Simulation summary

r2SCAN+rVV10 predicts that the reaction Si-N + HF → Si-F + H-N of one molecule with one Si-N bond in Si$_{36}$N$_{22}$C$_{28}$H$_{54}$ model of a-SiCN:H at 39 at% H (at one 1.72 Å bond picked as typical, with the attacked Si bonded to 3 N and 1 C, and the leaving N to 1 H and 2 Si at angles of 118° and 128° to the bond, at the transition state) (remark: the glass is a bond-switching model; other bonds change too; the highest of 3 saddles; a higher saddle may lie on the way) has a distance from the attacked Si to the leaving N of 1.90 Å, a distance from the attacked Si to the molecule's F of 2.13 Å, a distance from the molecule's F to the transferred H of 2.29 Å and a distance from the leaving N to the transferred H of 1.06 Å.

r2SCAN+rVV10 predicts that the reaction Si-N + HBr → Si-Br + H-N of one molecule with one Si-N bond in amorphous Si2N2O (at one 1.72 Å bond picked for a low transition state, with the attacked Si bonded to 1 O and 3 N, and the leaving N to 3 Si at angles of 87° and 122° to the bond, with the molecule beside it, before it reacts) (remark: a learned potential made the glass) has a distance from the attacked Si to the leaving N of 1.71 Å, a distance from the attacked Si to the molecule's Br of 3.30 Å, a distance from the molecule's Br to the transferred H of 1.43 Å and a distance from the leaving N to the transferred H of 3.56 Å.

r2SCAN+rVV10 predicts that the reaction Si-N + HF → Si-F + H-N of one molecule with one Si-N bond in a-SiN:H with 20 at.% H (Si$_{44}$N$_{62}$H$_{26}$ model) (at one 1.79 Å bond picked for a low transition state, with the attacked Si bonded to 1 H and 3 N, and the leaving N to 1 H and 2 Si at angles of 109° and 136° to the bond, in the product) (remark: the glass is a bond-switching model; the molecule falls apart with no barrier) has a distance from the attacked Si to the leaving N of 2.55 Å, a distance from the attacked Si to the molecule's F of 1.64 Å, a distance from the molecule's F to the transferred H of 2.02 Å and a distance from the leaving N to the transferred H of 1.02 Å.

r2SCAN+rVV10 gives the reaction Si-N + H2O → Si-OH + H-N of one molecule with one Si-N bond in amorphous Si$_{28}$B$_{24}$N$_{54}$C$_{8}$H$_{10}$ cell representing SiBCN with 8 at.% H (at one 1.81 Å bond picked for a low product, with the attacked Si bonded to 4 N, and the leaving N to 2 B and 1 Si at angles of 98° and 110° to the bond, in the product) (remark: the glass is a bond-switching model; the molecule splits at another bond first) a distance from the attacked Si to the leaving N of 3.72 Å, a distance from the attacked Si to the molecule's O of 1.65 Å, a distance from the molecule's O to the transferred H of 5.62 Å and a distance from the leaving N to the transferred H of 1.02 Å.